DFT (PBEsol) predicts that a (1 0 0) slab of Ba2Ag3Se2S2 [I4/mmm, No. 139] (7.1 Å film) has a surface energy γ of 0.45 J m⁻².
r2SCAN meta-GGA predicts that a (0 0 1) slab of PtCu2 [I4_1/amd, No. 141] (22.3 Å film) has a workfunction of 5.26 eV.
PBEsol+D3(BJ) predicts that the (11-20) surface of MgBeSe2 [P3m1] (9.7 Å film) has an E_vac − E_VBM of 5.83 eV.
HSE06 hybrid DFT gives a (1 0 0) slab of Zn2SnGeAs4 [I-4, No. 82] (8.6 Å film) a mean nearest-neighbor separation of 2.449 Å, a geometric slab thickness excluding atomic radii of 8.829 Å and a shortest interatomic contact of 2.341 Å.
HSE06 hybrid DFT gives a (0 0 1) slab of cadmium hexafluorozirconate (CdZrF6) [Fm-3m, No. 225] (12.7 Å film) a surface energy γ of 0.29 J m⁻².
HISS predicts that a (11-20) slab of Sn4SbP2 [R-3m, No. 166] (10.2 Å film) has a calculated E_gap of 0.00 eV.
r2SCAN meta-GGA gives Y5Ge3O [P6_3/mcm, No. 193] a cell length a of 8.434 Å and a cell parameter along the c axis of 6.285 Å.
DFT (PBEsol) gives La2Y2Al3Ga [P-4m2, No. 115] an average volume per atom of 24.3 Å^3/atom.
TM gives a (1 0 0) slab of Cs2HfCl4Br2 [C2/m, No. 12] (6.4 Å film) (remark: doubtful: it includes the strain energy of another functional's geometry) a surface energy γ of 0.14 J m⁻².
DFT-LDA gives GaAl4PAs4 [Cm] a harmonic mean of the directional hole effective masses of 0.220 m0.
r2SCAN meta-GGA predicts that the (100) surface of PbSbO2I [Cmcm] (5.7 Å film) has an E_vac − E_VBM of 6.40 eV.
HSE06 hybrid DFT gives ScAgGe [P-62m] a calculated E_gap of 0.00 eV.
r²SCAN+SOC gives the Pb_Ga defect (site 3 of 4) in Ga4AlN2P3 [R3m, No. 160] (1 in 12) a density of states N(E) averaged over approximately EF ± 0.4 eV of 0.164 states/eV per atom.
DFT (PBEsol) gives Ga substituting for Sn (site 3 of 4) in MgLa2Sn9 [P4/mmm] (1 in 18) a density of states N(E) averaged over approximately EF ± 0.4 eV of 0.504 states/eV per atom.
HISS gives FrAgSnCl5F [P1, No. 1] a modulus of rigidity (Hill average) of 4.09 GPa, a modulus of elasticity (Hill average) of 10.85 GPa, a frequency of the highest optical mode at Γ in the computed cell of 520.5 1/cm, a formation energy referenced to the P312 phases of FrAgSnF6 and FrAgSnCl6 of -11.36 meV/atom, a νH of 0.324 and a polycrystalline longitudinal sound velocity of 2.066 km/s.
HSE06 hybrid DFT predicts that Ru substituting for Sn in ilmenite CdSnO3 [R-3] (1 in 8) has a calculated E_gap (HOMO-LUMO) of 1.252 eV, a net μ_spin per cell of 2 Bohr magnetons and a maximum spin magnetic moment on a single atom of 1.621 Bohr magnetons.